DFT results

[HSE06] Cd₂Cl₉Cs₃Mg [P-3m1, No. 164]: calculated minimum direct band gap = 4.05 eV, calculated E_gap with SO coupling = 3.97 eV
[r²SCAN] AlAu₄Y₂ [R-3m, No. 166]: calculated E_gap with SO coupling = 0.00 eV
[r²SCAN+rVV10] I₄RbSc [C2/c, No. 15]: calculated spin-orbit-corrected direct band-gap energy = 2.36 eV
[r²SCAN] InNaS₄Si [Cmcm, No. 63]: electron effective mass = 0.34 m0
[r²SCAN] AuNbZn [I4mm, No. 107]: position of the reflectivity dip = 470 nm, reflectivity at the bottom of the spectral dip = 48 %
[r²SCAN] Mg₂ScSn₂ [Cmcm, No. 63]: spectral reflectance R(λ) at 450 nm = 65 %, spectral reflectance R(λ) at 550 nm = 66 %, spectral reflectance R(λ) at 633 nm = 66 %, spectral reflectance R(λ) at 650 nm = 65 %
[r²SCAN] Ca3Mg7Zn4 [C2/m]: occupation n_3d per Zn atom = 10, centroid of the occupied Zn 3d PDOS (EF = 0) = -7.37 eV
[r²SCAN] Ta2V3Si [R-3m]: unscreened Drude ħω_p = 3.43 eV, minimum principal-axis bare plasma energy ħω_p,min = 3.37 eV, energy of the lowest-lying plasmon = 20.81 eV, αs (opaque sample) = 39 %, light transmittance τv of a 10 nm layer = 15 %, width of the hyperbolic region = 0.00 eV
[r²SCAN+rVV10] NiTe₄V [C2/m, No. 12]: mean net atomic charge of Ni from Bader analysis = 0.11 e, mean net atomic charge of V from Bader analysis = 1.10 e, mean net atomic charge of Te from Bader analysis = -0.30 e
[r²SCAN+U] In₂Mn₃O₁₄Sb₃ [C2/m, No. 12]: enthalpy of formation = -1.84 eV per atom
[r²SCAN] Tl2U3NpO12 [R-3m]: calculated minimum direct band gap = 0.56 eV, calculated E_gap with SO coupling = 0.35 eV
[r²SCAN] CuRu₅Zr₆ [Immm, No. 71]: real part of the dielectric function at 633 nm = 2.5, absorptive part ε2 of the complex permittivity for 633 nm light = 21
[r²SCAN] Au₉Mg₂Mn [P4/mmm, No. 123]: mean net atomic charge of Mg from Bader analysis = 1.65 e, mean net atomic charge of Mn from Bader analysis = 1.08 e, mean net atomic charge of Au from Bader analysis = -0.49 e
[r²SCAN+rVV10] C₅H₆O₃ [P2₁2₁2₁, No. 19]: average Bader volume of C = 7.1 Å^3, average Bader volume of H = 5.8 Å^3, average Bader volume of O = 16.4 Å^3
[r²SCAN] Zr2TiRh5 [Pbam]: Vzz(Zr) = -0.88 ×10²¹ V/m², EFG asymmetry parameter η at the Zr site = 0.22, modulus of the zirconium nuclear quadrupole coupling e²Qq/h = 3.73 MHz, highest pure quadrupole resonance frequency of zirconium = 1.11 MHz, Vzz(Ti) = 2.69 ×10²¹ V/m², EFG asymmetry parameter η at the Ti site = 0.60
[r²SCAN+rVV10 shifted to the HSE06 gap] Br₃O₂Rb₇ [I4/mmm, No. 139]: calculated energy difference ΔE (absorption onset minus band gap) = 0.30 eV, direct absorption onset at α = 10 μm⁻¹ = 5.38 eV, direct absorption coefficient at 589 nm = 1.5 per μm, η_max of an ideal 0.5 μm thick solar cell (direct transitions only) = 20.1 %
[r²SCAN] TiIr [Cmcm]: occupation n_3d per Ti atom = 2.8, centroid of the occupied Ti 3d PDOS (EF = 0) = -2.66 eV, occupation n_5d per Ir atom = 8.0, centroid of the occupied Ir 5d PDOS (EF = 0) = -3.49 eV
[r²SCAN+rVV10 shifted to the HSE06 gap] Al₂BaS₂Se₂ [Cccm, No. 66]: long-wavelength refractive index = 2.13, ε∞ = 4.53, index of refraction at 589 nm = 2.20, long-wavelength Δn = 0.079, birefringence value (Δn) at λ = 589 nm = 0.090, V-number = 23
[r²SCAN] CaPRh [I4₁md, No. 109]: plasma frequency = 3.38 eV, Fermi velocity vF (rms) = 4.02 ×10⁵ m/s, product of electrical resistivity ρ and carrier mean free path λ = 21.2 ×10⁻¹⁶ Ω m², lowest free-carrier plasma energy = 3.31 eV, ħω_p (max) = 3.41 eV, product of resistivity and electron mean free path along the most favourable axis = 18.1 ×10⁻¹⁶ Ω m²
[HSE06] CdF₉Mn₂Tl₃ [P-3m1, No. 164]: calculated band gap = 3.93 eV
[r²SCAN] CuFeIr₂ [R-3m, No. 166]: abs(m_spin) on Fe (SOC) = 3.05 μB, abs(m_spin) on Ir (SOC) = 0.21 μB
[r²SCAN+rVV10] Br₆LiPtRb [P312, No. 149]: mean atomic volume = 32.4 A^3/atom
[r²SCAN] fluorite-type F₂Hg: electron effective mass = 0.32 m0
[r²SCAN] CuLi₅O₂S [P4/mmm, No. 123]: electron DOS mass mde = 1.5 m0, 300 K effective density of conduction-band states NC = 4.6e+19 cm^-3, energy separation to the next conduction band = 2.22 eV, hole effective mass = 2.1 m0, density of states effective mass of holes = 3.5 m0, Nv at 300 K = 1.6e+20 cm^-3